formula & symmetry & functional & result & experiment \\
\hline
WO(AsO$_4$) & C2/c & r2SCAN+U & shear modulus 53.5 GPa; Young's modulus 131 GPa; Poisson ratio 0.22; density 6.13 g/cm³; hydrostatic bulk modulus 50.3 GPa; universal anisotropy index 4.5 & - \\
Ba$_3$Bi$_2$O$_8$ & R$\bar{3}$m & DFT (r2SCAN) & field gradient Vzz (Bi) -1.85 ×10²¹ V/m²; field gradient's asymmetry (Bi) 0.00; quadrupole coupling size (Bi) 18.9 MHz; highest NQR line (Bi) 3.15 MHz & - \\
ScPt$_2$Al$_2$ & P2$_1$/m & DFT (r2SCAN) & interband ε2 (0.5 eV) 27; interband ε2 (0.75 eV) 31; interband ε2 (1 eV) 27; interband ε2 (1.25 eV) 25; interband ε2 (1.5 eV) 25; interband ε2 (2 eV) 19 & - \\
C8H11NO2S & P-1 & r2SCAN+rVV10 shifted to the HSE06 gap & refractive index at 589 nm (at 37° from c) 1.57; refractive index at 589 nm (at 29° from a) 1.81; refractive index at 589 nm (at 40° from b) 1.88 & - \\
AlTaS$_4$ & P2/m & r2SCAN+rVV10 & hole density of states mass 0.86 m_e; effective density of valence states at 300 K 2e+19 per cm³; distance to the next valence band 0.10 eV & - \\
Sr$_3$SeS$_2$ & Immm & r2SCAN+rVV10 & field gradient Vzz (Se) 1.12 ×10²¹ V/m²; field gradient's asymmetry (Se) 0.41; field gradient Vzz (S) -0.26 ×10²¹ V/m²; field gradient's asymmetry (S) 0.88; quadrupole coupling size (S) 0.436 MHz; highest NQR line (S) 0.244 MHz & - \\
MgMoO$_4$ & P2/c & DFT (r2SCAN) & formation energy -2.43 eV per atom & MgMoO4 (C2/m): formation enthalpy = -329.9 kcal/mol (298 K) \\
Ca$_4$SiSb & P4/mmm & DFT (r2SCAN) & interband ε2 (0.5 eV) 0.63; interband ε2 (0.75 eV) 0.06; interband ε2 (1 eV) 0.11; interband ε2 (1.25 eV) 1.2; interband ε2 (1.5 eV) 3.0; interband ε2 (2 eV) 3.9 & - \\
Zr$_3$WN$_6$ & Cmc2$_1$ & DFT (r2SCAN) & hole mass (along c) 0.87 m_e; hole mass (along a) 5.5 m_e; hole mass (along b) 8.8 m_e & - \\
C$_6$H$_9$N$_3$O$_5$ & P$\bar{1}$ & r2SCAN+rVV10 & mean Bader charge (C) 1.06 e; mean Bader charge (H) 0.43 e; mean Bader charge (O) -1.25 e; mean Bader charge (N) -1.33 e & - \\
Li$_4$NiFeO$_6$ & C2 & r2SCAN+U & calculated band gap 1.44 eV & - \\
Na$_2$Ba$_3$Cr$_4$F$_{20}$ & P2$_1$/c & r2SCAN+U & net magnetic moment 0.41 μB per atom & - \\
Hg$_2$P$_2$O$_7$·2H$_2$O & P$\bar{1}$ & DFT (r2SCAN) & mean electron effective mass 0.52 electron masses & - \\
HfZrN$_2$I$_2$ & Pmm2 & r2SCAN+rVV10 shifted to the HSE06 gap & refractive index at long wavelengths 2.42; electronic permittivity 5.84; refractive index at 589 nm 2.56; birefringence at long wavelengths 0.273; birefringence at 589 nm 0.361; onset of direct absorption at 1 per μm 2.60 eV & - \\
Sc$_2$CoCu & P4/mmm & DFT (r2SCAN) & elastic constant (C11) 169 GPa; elastic constant (C12) 53.7 GPa; elastic constant (C13) 62.2 GPa; elastic constant (C33) 153 GPa; elastic constant (C44) 53.5 GPa; elastic constant (C66) 45.7 GPa & - \\
CaAgAu$_2$Zn$_2$ & P$\bar{3}$m1 & DFT (r2SCAN) & states at the Fermi level 0.33 per eV per atom & - \\